| Crystal | Space group | Case | Functional | Remark | Result |
|---|---|---|---|---|---|
| Nb1 O6 Ru2 Sr1 | Fm-3m | - | GGA-PBEsol | - | volume 11.5 Å³ per atom |
| InB2P3 | P3m1 | - | PET-MAD-S 1.6 (machine-learned potential) | - | elastic constant C11 212.2 GPa; elastic constant C12 64.74 GPa; elastic constant C13 11.21 GPa; elastic constant C33 51.64 GPa; elastic constant C44 -19.50 GPa |
| rock-salt ZrN | Fm-3m | - | r²SCAN | without LO-TO splitting | top optical phonon 488 cm⁻¹ |
| Cs2 Ga1 I6 Li1 | P4/mmm | - | SevenNet-l3i5 (machine-learned potential) | - | energy of formation -1.12 eV per atom |
| Nb1 Si4 W1 | Cmme | - | GGA-PBE | - | volume 14.3 Å³ per atom |
| VS2 | - | sheet, -1.5% uniaxial strain along a shortest lattice vector | GGA-PBE | - | ionization potential 5.86 eV |
| Al10 Ni1 W1 | P312 | - | PET-OMat-S (machine-learned potential) | - | energy of formation -0.11 eV per atom |
| Cs2PtAuO6 | Fm-3m | at 10 GPa | GGA-PBE | - | lattice constant a 8.227 Å; density 8.991 g/cm³; mean distance to the nearest neighbour 2.171 Å; shortest distance from Pt to its first shell of neighbours 1.963 Å; longest distance from Pt to its first shell of neighbours 1.963 Å; change in volume -9.862 % |